DFT results

Within HSEsol, monoclinic Ir6TiHfSc4 (C2/m, no. 12) (biaxially strained by +1% in the (100) plane) is found to have a mean atomic volume of 16.2 A^3/atom.
Within DFT-HSE06, trigonal Al2InN3 (P3m1, no. 156) is found to have a computed minimum vertical band gap of 2.220 eV.